DFT results

When wurtzite-structure AlN with 33.3% of its cation sites occupied by Y ((0001) film at +2% biaxial strain, one quasi-random Al32Y16N48 cell, uniform polarization reversal through the layered hexagonal structure) is calculated with DFT-LDA, the P_s along c (ΔP/2) is 92.9 μC cm⁻².
We ran r2SCAN+rVV10 on wurtzite Al0.67Sc0.33N carrying Zn on the cation sublattice at 4.17% site occupancy and O on the anion sublattice at 4.17% site occupancy (stress-free, one quasi-random Al30Sc16Zn2N46O2 cell, uniform polarization reversal through the layered hexagonal structure) and found that its P_s along c (ΔP/2) is 105.2 μC cm⁻², its mean anion shift relative to the cation sublattice is 1.015 Å and its average dynamical charge per anion along the switching path is -2.98 e.
We ran DFT-LDA on Hf0.5Zr0.5O2 in the polar orthorhombic Pca2_1 phase ((011) film at +3% biaxial strain, one quasi-random Hf16Zr16O64 cell, uniform polarization reversal with the polar and spacer layers swapping roles) (remark: not checked against measurements) and found that its P_s along c (ΔP/2) is 49.6 μC cm⁻².
We ran DFT-LDA on wurtzite ZnO with Al on 8.33% of the cation sites and compensating vacancies on 4.17% of the cation sites (stress-free, one quasi-random Zn42Al4O48 cell, uniform polarization reversal through the layered hexagonal structure) and found that its P_s along c (ΔP/2) is 87.8 μC cm⁻².
We ran DFT-LDA on wurtzite Al0.67Sc0.33N with Y on 16.7% of the cation sites ((0001) film at +1% biaxial strain, one quasi-random Al24Sc16Y8N48 cell, uniform polarization reversal through the layered hexagonal structure) and found that its P_s along c (ΔP/2) is 73.9 μC cm⁻².
We ran r2SCAN meta-GGA on wurtzite-structure AlN containing 16.7 at.% gallium and 16.7 at.% yttrium relative to total cations (stress-free, one quasi-random Al32Ga8Y8N48 cell, uniform polarization reversal through the layered hexagonal structure) and found that its P_s along c (ΔP/2) is 120.4 μC cm⁻².